| Compound | Symmetry | Case | Method | Remark | Result |
|---|---|---|---|---|---|
| tetragonal zirconium palladium aluminum antimonide (Zr2Pd2AlSb) | I-42d, no. 122 | - | HISS+SOC | - | theoretical lowest direct bandgap 0.770 eV; mh* (harmonic average over directions) 0.638 m₀ |
| hexagonal MgPbSSe(11-20) surface | P-6m2, no. 187 | 5.9 Å thick | r²SCAN | - | theoretical lowest direct bandgap 0.891 eV |
| orthorhombic gallium aluminum arsenide (GaAl2As3) | Pmn2_1, no. 31 | (100) surface plane, 6.0 Å thick | optB86b-vdW | - | theoretical lowest direct bandgap 0.691 eV |
| tetragonal Si4CGe3(100) surface | I-42m, no. 121 | 10.5 Å thick | HSE06 | - | theoretical lowest direct bandgap 0.550 eV |
| CdGeTeO6 | P312 | (11-20) surface, 7.6 Å film | HSE06 | - | theoretical lowest direct bandgap 2.599 eV |
| tetragonal potassium platinum hydride (K2PtH4) | P4_2/mnm, no. 136 | (100) surface plane, 13.9 Å thick | LDA | - | theoretical lowest direct bandgap 2.874 eV |
| orthorhombic rubidium copper oxide (RbCuO2) | Cmcm, no. 63 | (100) surface plane, 7.3 Å thick | HSE06 | - | theoretical lowest direct bandgap 2.722 eV |
| monoclinic Cs2TeO2F4(010) surface | C2/m, no. 12 | 9.4 Å thick | HSE12s | - | theoretical lowest direct bandgap 5.458 eV |
| trigonal RaPbTeO6 | P312, no. 149 | - | HSE12s | - | theoretical lowest direct bandgap 3.575 eV |
| SnGeTe2 | Fdd2 | (100) surface, 19.4 Å film | HSE06 | - | theoretical lowest direct bandgap 0.558 eV |
| monoclinic lanthanum yttrium oxide (LaYO4) | Cm, no. 8 | - | LDA | - | theoretical lowest direct bandgap 3.688 eV |
| monoclinic Sn3S4Se2 | C2/m, no. 12 | two-dimensional crystal, 1-layer | HSE06@PBE | - | theoretical lowest direct bandgap 1.760 eV |
| calcium tin selenide (Ca3SnSe4) | - | (110) surface slab, approx. thickness: 12 Å, orientation: {100} (parent cubic basis) | HISS | - | theoretical lowest direct bandgap 1.890 eV |
| monoclinic In2Ga2STe5(010) surface | Cm, no. 8 | 6.2 Å thick | HISS | doubtful: the cells may differ in a second way, such as a distortion that only some of them made, so their differences needn't come from the stated change | theoretical lowest direct bandgap 2.165 eV |
| SrCaSn intermetallic | - | (110) surface slab, approx. thickness 11 Å, Mg instead of the outermost Ca | N12-SX | - | theoretical lowest direct bandgap 0.660 eV |
| trigonal tantalum aluminum nitride (TaAlN2) | P3m1, no. 156 | (11-20) surface plane, 4.7 Å thick | HSEsol | doubtful | theoretical lowest direct bandgap 0.765 eV |